two-atom system of uncharged Cl and Ar in free space, energetically lowest electronic state obtained / scalar-relativistic r2SCAN / energy of the highest occupied orbital at an internuclear distance of 2.8 Å -8.17 eV / energy of the highest occupied orbital at an internuclear distance of 3 Å -8.27 eV